According to r2SCAN+rVV10, a-Ge28Se39Te33 (remark: a learned potential made the glass) has a density of 4.730 g/cm³, a Young's modulus of 17.7 GPa, a mean coordination of 2.59, a mean bond length of 2.506 Å and a formation energy of -0.0865 eV/atom. According to a learned potential, a-Ge40Te60 has a density of 5.439 g/cm³, a number density of 31.01 atoms/nm³ and a mean coordination of 2.965. At the r2SCAN+rVV10 level, amorphous Hf46Al32Si22 oxynitride with 23% N (remark: a learned potential made the glass) shows a density of 6.407 g/cm³, a Young's modulus of 150 GPa, a mean coordination of the cations of 5.08, a mean bond length of 1.965 Å and a formation energy of -2.89 eV/atom. According to r2SCAN, amorphous Co76Mo12Y12 alloy (remark: a learned potential made the glass) has a density of 8.151 g/cm³, a mean coordination of 12.2, a mean bond length of 2.672 Å and a formation energy of 0.128 eV/atom. At the r2SCAN+rVV10 level, amorphous Hf45Nb29La18Si8 oxide (remark: a learned potential made the glass) shows a density of 6.855 g/cm³, a Young's modulus of 102 GPa, a mean coordination of the cations of 6.24, a mean bond length of 2.139 Å and a formation energy of -3.42 eV/atom. At the r2SCAN+rVV10 level, a-Si0.93B0.07O0.519N0.964 (remark: a learned potential made the glass) shows a density of 2.822 g/cm³, a Young's modulus of 191 GPa, a mean coordination of the cations of 3.96, a mean bond length of 1.695 Å and a formation energy of -1.61 eV/atom. At the r2SCAN level, amorphous Ni55P22B18Co5 alloy (remark: a learned potential made the glass) shows a density of 7.094 g/cm³, a mean coordination of 10.4, a mean bond length of 2.353 Å and a formation energy of -0.261 eV/atom. At the r2SCAN+rVV10 level, a-As35Si6Te59 (remark: a learned potential made the glass) shows a density of 5.249 g/cm³, a Young's modulus of 21.6 GPa, a mean coordination of 2.53, a mean bond length of 2.635 Å and a formation energy of 0.0968 eV/atom. At the r2SCAN+rVV10 level, amorphous 63ZrO2-37HfO2 (mol%) (remark: a learned potential made the glass) shows a density of 7.016 g/cm³, a Young's modulus of 142 GPa, a mean coordination of the cations of 6.55, a mean bond length of 2.127 Å and a formation energy of -3.68 eV/atom. According to a learned potential, amorphous 50MgO-41.3SiO2-8.7Sc2O3 (mol%) has a density of 2.902 g/cm³, a number density of 82.06 atoms/nm³ and a mean coordination of the cations of 4.707. According to r2SCAN+rVV10, amorphous 88.3ZnO-11.7Ga2O3 (mol%) (remark: a learned potential made the glass) has a density of 5.327 g/cm³, a Young's modulus of 83.9 GPa, a mean coordination of the cations of 4.13, a mean bond length of 1.957 Å and a formation energy of -1.64 eV/atom. At the r2SCAN+rVV10 level, a-Sb31Se63S6 (remark: a learned potential made the glass) shows a density of 4.948 g/cm³, a Young's modulus of 19.0 GPa, a mean bond length of 2.590 Å and a formation energy of -0.111 eV/atom. At the r2SCAN level, amorphous W51Y20Al17Ta12 alloy (remark: a learned potential made the glass) shows a density of 11.81 g/cm³, a mean coordination of 12.3, a mean bond length of 3.005 Å and a formation energy of 0.243 eV/atom. According to r2SCAN+rVV10, amorphous 51La2O3-49Ta2O5 (mol%) (remark: a learned potential made the glass) has a density of 7.200 g/cm³, a Young's modulus of 83.8 GPa, a mean coordination of the cations of 6.56, a mean bond length of 2.278 Å and a formation energy of -3.46 eV/atom. At the r2SCAN+rVV10 level, amorphous 93.6ZrO2-6.4Y2O3 (mol%) (remark: a learned potential made the glass) shows a density of 5.618 g/cm³, a Young's modulus of 145 GPa, a mean coordination of the cations of 6.72, a mean bond length of 2.162 Å and a formation energy of -3.70 eV/atom. At the r2SCAN+rVV10 level, a-Sb34Ge16Se50 (remark: a learned potential made the glass) shows a density of 5.149 g/cm³, a Young's modulus of 23.4 GPa, a mean coordination of 2.71, a mean bond length of 2.601 Å and a formation energy of -0.126 eV/atom. According to r2SCAN+rVV10, amorphous 58TiO2-13.6Ta2O5-28.4TeO2 (mol%) (remark: a learned potential made the glass) has a density of 5.508 g/cm³, a Young's modulus of 94.6 GPa, a mean coordination of the cations of 5.27, a mean bond length of 1.946 Å and a formation energy of -2.70 eV/atom. According to r2SCAN+rVV10, amorphous Ge19As15Se66 (remark: a learned potential made the glass) has a density of 4.176 g/cm³, a Young's modulus of 13.5 GPa, a mean coordination of 2.53, a mean bond length of 2.395 Å and a formation energy of -0.131 eV/atom. At the r2SCAN+rVV10 level, amorphous 75.7TiO2-18.3Ta2O5-5.9GeO2 (mol%) (remark: a learned potential made the glass) shows a density of 5.347 g/cm³, a Young's modulus of 108 GPa, a mean coordination of the cations of 5.58, a mean bond length of 1.939 Å and a formation energy of -3.12 eV/atom. According to r2SCAN+rVV10, amorphous 49.3Al2O3-50.7CaO (mol%) (remark: a learned potential made the glass) has a density of 2.935 g/cm³, a Young's modulus of 102 GPa, a mean coordination of the cations of 4.80, a mean bond length of 2.043 Å and a formation energy of -3.28 eV/atom. According to r2SCAN+rVV10, a-Si28Ge5Se46Te21 (remark: a learned potential made the glass) has a density of 3.739 g/cm³, a Young's modulus of 13.2 GPa, a mean coordination of 2.66, a mean bond length of 2.388 Å and a formation energy of -0.250 eV/atom. At the r2SCAN+rVV10 level, amorphous 83.7ZnO-11.6Ga2O3-4.7Al2O3 (mol%) (remark: a learned potential made the glass) shows a density of 5.254 g/cm³, a Young's modulus of 95.8 GPa, a mean coordination of the cations of 4.26, a mean bond length of 1.950 Å and a formation energy of -1.80 eV/atom. At the r2SCAN+rVV10 level, amorphous 62.6Al2O3-37.4ZrO2 (mol%) (remark: a learned potential made the glass) shows a density of 3.865 g/cm³, a Young's modulus of 151 GPa, a mean coordination of the cations of 5.07, a mean bond length of 1.904 Å and a formation energy of -3.33 eV/atom. At the r2SCAN+rVV10 level, amorphous Ge26Ag20Sb16Te38 (remark: a learned potential made the glass) shows a density of 6.374 g/cm³, a Young's modulus of 36.1 GPa, a mean coordination of 4.06, a mean bond length of 2.797 Å and a formation energy of 0.0560 eV/atom.